DFT results

| Compound | Symmetry | System | Theory | Remark | Result |
|---|---|---|---|---|---|
| RhSi | P213, No. 198 | suspended 0.64 nm diameter [111]-oriented nanowire, 20 atoms per repeat, as Rh10Si10 | PBEsol on rescaled r2SCAN geometries | - | broadened density of states at the Fermi level (E_F in the band gap) 0.181 states/(eV atom) |
| WSi2 | I4/mmm, No. 139 | freestanding 2.97 nm thick membrane with (101) surface orientation, made, 30 atomic layers, both faces Si-terminated and cut 0.99 Å above the next W layer | r2SCAN meta-GGA | - | electronic density of states at the Fermi energy, N(E_F) 0.239 states/(eV atom) |
| Cu | Fm-3m, No. 225 | freestanding 0.62 nm thick membrane with (111) surface orientation, made, 3 atomic layers, with 9 Cl atoms/nm² adsorbed in an ordered layer on the top face | RPBE on rescaled r2SCAN geometries | - | DOS at E_F per conductor atom 0.365 states/(eV atom) |
| MoSi2 | I4/mmm, No. 139 | suspended 1.65 nm diameter [110]-oriented nanowire, 72 atoms per repeat, as Mo24Si48 | PBEsol on rescaled r2SCAN geometries | - | electronic density of states at the Fermi energy, N(E_F) 0.429 states/(eV atom) |
| AuAl2 | Fm-3m | randomly placed Au atoms on Al sites, 5.8 per 100 lattice sites, or 9% of the Al sites | r2SCAN on PBEsol geometries | - | electronic density of states at the Fermi energy, N(E_F) 0.31 states/(eV atom) |
| TaSi2 | P6222, No. 180 | randomly distributed Si vacancies, 3.2 per 100 lattice sites, or 5% of the Si sites | LDA on PBEsol geometries | - | electronic density of states at the Fermi energy, N(E_F) 0.31 states/(eV atom) |
| Pt | Fm-3m, No. 225 | freestanding 0.39 nm thick membrane with (100) surface orientation, made, 2 atomic layers | r2SCAN on rescaled PBEsol geometries | - | electronic density of states at the Fermi energy, N(E_F) 2.14 states/(eV atom) |
| CoSi | P213, No. 198 | random substitution of silicon by phosphorus, 6.2 per 100 lattice sites, or 12% of the Si sites | r2SCAN on PBEsol geometries | - | electronic density of states at the Fermi energy, N(E_F) 0.29 states/(eV atom) |
| RuAl | Pm-3m | free-standing 0.63 nm thick (110) film, 3 atomic layers, with 7.9 Cl atoms/nm² adsorbed in an ordered layer on the top face | RPBE on rescaled r2SCAN geometries | functionals differ widely on its moments | DOS at E_F per conductor atom 0.800 states/(eV atom) |
| ScAl3 | Pm-3m, No. 221 | randomly located hydrogen interstitial defects (H_i), 12.0 per 100 lattice sites, begun on the site that a learned potential chose | LDA on PBEsol geometries | the interstitials may not be on their most stable site | electronic density of states at the Fermi energy, N(E_F) 0.33 states/(eV atom) |
| Al3Ru2 | I4/mmm, No. 139 | random substitution of ruthenium by aluminum, 6.0 per 100 lattice sites, or 15% of the Ru sites | r2SCAN on PBEsol geometries | - | electronic density of states at the Fermi energy, N(E_F) 0.27 states/(eV atom) |
| AlSc | Pm-3m, No. 221 | random substitution of scandium by aluminum, 6.1 per 100 lattice sites, or 12% of the Sc sites | DFT (PBEsol) | many defects may have changed form on relaxing; a cell changed shape, which a film might not allow | electronic density of states at the Fermi energy, N(E_F) 0.54 states/(eV atom) |
| NiSi | Pnma, No. 62 | freestanding 1.34 nm thick membrane with (010) surface orientation, made, 8 atomic layers | PBEsol on rescaled r2SCAN geometries | - | electronic density of states at the Fermi energy, N(E_F) 0.331 states/(eV atom) |
| HfN | Fm-3m, No. 225 | random substitution of nitrogen by boron, 2.9 per 100 lattice sites, or 6% of the N sites | r2SCAN on PBEsol geometries | - | electronic density of states at the Fermi energy, N(E_F) 0.30 states/(eV atom) |
| NiAl | Pm-3m | free-standing 0.61 nm thick (110) film, 3 atomic layers | PBEsol on rescaled r2SCAN geometries | - | electronic density of states at the Fermi energy, N(E_F) 0.519 states/(eV atom) |
| Ru2Si | Pnma, No. 62 | random substitution of silicon by ruthenium, 6.2 per 100 lattice sites, or 19% of the Si sites | DFT (PBEsol) | - | electronic density of states at the Fermi energy, N(E_F) 0.75 states/(eV atom) |